r2SCAN gives monoclinic In₂Pd₄Y₃ (space group C2/m, No. 12) an absorption of a small sphere in water (400 to 700 nm) of 26 μm²/μm³ and an absorption of a small sphere in water (700 to 1350 nm) of 6.0 μm²/μm³.
r2SCAN gives cubic HfO₆Sr₂Ta (space group Fm3̄m, No. 225) an absorption of a small sphere in water (400 to 700 nm) of 5.6 μm²/μm³ and an absorption of a small sphere in water (700 to 1350 nm) of 39 μm²/μm³.
r2SCAN predicts that tetragonal Al₂AuCo (space group P4/mmm, No. 123) has an absorption of a small sphere in water (400 to 700 nm) of 15 μm²/μm³ and an absorption of a small sphere in water (700 to 1350 nm) of 6.0 μm²/μm³.
r2SCAN gives orthorhombic IrMoNiV (space group Pmmm, No. 47) an absorption of a small sphere in water (400 to 700 nm) of 7.7 μm²/μm³ and an absorption of a small sphere in water (700 to 1350 nm) of 3.1 μm²/μm³.
r2SCAN predicts that orthorhombic Au₂PtSr₃ (space group Cmmm, No. 65) has an absorption of a small sphere in water (400 to 700 nm) of 25 μm²/μm³ and an absorption of a small sphere in water (700 to 1350 nm) of 15 μm²/μm³.
r2SCAN predicts that rhombohedral IrLa₆Rh₂Ru (space group R3, No. 146) has an absorption of a small sphere in water (400 to 700 nm) of 13 μm²/μm³ and an absorption of a small sphere in water (700 to 1350 nm) of 5.1 μm²/μm³.
r2SCAN gives orthorhombic Ca₂Hg (space group Pnma, No. 62) an absorption of a small sphere in water (400 to 700 nm) of 48 μm²/μm³ and an absorption of a small sphere in water (700 to 1350 nm) of 6.0 μm²/μm³.
r2SCAN gives monoclinic Ag₂Ca₃Ga₄ (space group C2/m, No. 12) an absorption of a small sphere in water (400 to 700 nm) of 20 μm²/μm³ and an absorption of a small sphere in water (700 to 1350 nm) of 4.8 μm²/μm³.
r2SCAN gives orthorhombic BaCaPdSi₃ (space group Fmmm, No. 69) an absorption of a small sphere in water (400 to 700 nm) of 15 μm²/μm³ and an absorption of a small sphere in water (700 to 1350 nm) of 8.1 μm²/μm³.
r2SCAN gives rock salt CTh an absorption of a small sphere in water (400 to 700 nm) of 24 μm²/μm³ and an absorption of a small sphere in water (700 to 1350 nm) of 8.0 μm²/μm³.
r2SCAN gives monoclinic AuS₃ScSr (space group P2₁/m, No. 11) an absorption of a small sphere in water (400 to 700 nm) of 5.6 μm²/μm³ and an absorption of a small sphere in water (700 to 1350 nm) of 5.3 μm²/μm³.
r2SCAN predicts that hexagonal AgGaMg (space group P6̄2m, No. 189) has an absorption of a small sphere in water (400 to 700 nm) of 8.3 μm²/μm³ and an absorption of a small sphere in water (700 to 1350 nm) of 3.8 μm²/μm³.
r2SCAN gives rhombohedral AlAu₄MgSc₂ (space group R3̄m, No. 166) an absorption of a small sphere in water (400 to 700 nm) of 26 μm²/μm³ and an absorption of a small sphere in water (700 to 1350 nm) of 3.6 μm²/μm³.
r2SCAN gives monoclinic Ga₆SnZn₂ (space group C2/m, No. 12) an absorption of a small sphere in water (400 to 700 nm) of 5.0 μm²/μm³ and an absorption of a small sphere in water (700 to 1350 nm) of 1.5 μm²/μm³.
r2SCAN gives rhombohedral CP₃Sc₈Se₄ (space group R3̄m, No. 166) an absorption of a small sphere in water (400 to 700 nm) of 12 μm²/μm³ and an absorption of a small sphere in water (700 to 1350 nm) of 11 μm²/μm³.
r2SCAN predicts that orthorhombic Cu₆InZn₆ (space group Immm, No. 71) has an absorption of a small sphere in water (400 to 700 nm) of 9.4 μm²/μm³ and an absorption of a small sphere in water (700 to 1350 nm) of 2.0 μm²/μm³.
r2SCAN predicts that rhombohedral As₃Sc₈SiTe₄ (space group R3̄m, No. 166) has an absorption of a small sphere in water (400 to 700 nm) of 13 μm²/μm³ and an absorption of a small sphere in water (700 to 1350 nm) of 6.9 μm²/μm³.
r2SCAN predicts that tetragonal Ir₄Ta₃Ti (space group P4/mmm, No. 123) has an absorption of a small sphere in water (400 to 700 nm) of 8.0 μm²/μm³ and an absorption of a small sphere in water (700 to 1350 nm) of 7.3 μm²/μm³.
r2SCAN predicts that YRuGeSi (space group P21/m) has an absorption of a small sphere in water (400 to 700 nm) of 12 μm²/μm³ and an absorption of a small sphere in water (700 to 1350 nm) of 6.9 μm²/μm³.
r2SCAN+U gives CrV2O6 (space group P42/mnm) an absorption of a small sphere in water (400 to 700 nm) of 9.9 μm²/μm³ and an absorption of a small sphere in water (700 to 1350 nm) of 9.2 μm²/μm³.
r2SCAN gives tetragonal Cu₂InLa₂Rh₅ (space group P4/mbm, No. 127) an absorption of a small sphere in water (400 to 700 nm) of 16 μm²/μm³ and an absorption of a small sphere in water (700 to 1350 nm) of 4.8 μm²/μm³.
r2SCAN+rVV10 predicts that KAgZrTeSe2 (space group P21/m) has an absorption of a small sphere in water (400 to 700 nm) of 9.2 μm²/μm³ and an absorption of a small sphere in water (700 to 1350 nm) of 1.1 μm²/μm³.
r2SCAN gives hexagonal Al₃Ge₂NiZr₃ (space group P6̄2m, No. 189) an absorption of a small sphere in water (400 to 700 nm) of 11 μm²/μm³ and an absorption of a small sphere in water (700 to 1350 nm) of 3.8 μm²/μm³.
r2SCAN predicts that hexagonal GaLaPt (space group P6₃/mmc, No. 194) has an absorption of a small sphere in water (400 to 700 nm) of 25 μm²/μm³ and an absorption of a small sphere in water (700 to 1350 nm) of 6.0 μm²/μm³.
r2SCAN predicts that orthorhombic CuPd₆Zn₅ (space group Cmmm, No. 65) has an absorption of a small sphere in water (400 to 700 nm) of 23 μm²/μm³ and an absorption of a small sphere in water (700 to 1350 nm) of 5.3 μm²/μm³.
r2SCAN predicts that cubic AlCoHfZn (space group F4̄3m, No. 216) has an absorption of a small sphere in water (400 to 700 nm) of 11 μm²/μm³ and an absorption of a small sphere in water (700 to 1350 nm) of 3.4 μm²/μm³.
r2SCAN predicts that cubic CoCuNbRh (space group F4̄3m, No. 216) has an absorption of a small sphere in water (400 to 700 nm) of 8.5 μm²/μm³ and an absorption of a small sphere in water (700 to 1350 nm) of 3.7 μm²/μm³.
r2SCAN gives hexagonal Ca₃In₂Mg₃ (space group P6̄2m, No. 189) an absorption of a small sphere in water (400 to 700 nm) of 31 μm²/μm³ and an absorption of a small sphere in water (700 to 1350 nm) of 4.6 μm²/μm³.
r2SCAN+rVV10 predicts that monoclinic Bi₂PdPtSr (space group P2₁/m, No. 11) has an absorption of a small sphere in water (400 to 700 nm) of 22 μm²/μm³ and an absorption of a small sphere in water (700 to 1350 nm) of 7.0 μm²/μm³.
r2SCAN+rVV10 gives hexagonal Ni₂SbSe₂ (space group P6₃/mmc, No. 194) an absorption of a small sphere in water (400 to 700 nm) of 14 μm²/μm³ and an absorption of a small sphere in water (700 to 1350 nm) of 5.9 μm²/μm³.
r2SCAN+rVV10 gives monoclinic La₅SSe₅ (space group C2/m, No. 12) an absorption of a small sphere in water (400 to 700 nm) of 8.7 μm²/μm³ and an absorption of a small sphere in water (700 to 1350 nm) of 25 μm²/μm³.
r2SCAN predicts that TaNbPd (space group I4mm) has an absorption of a small sphere in water (400 to 700 nm) of 12 μm²/μm³ and an absorption of a small sphere in water (700 to 1350 nm) of 3.5 μm²/μm³.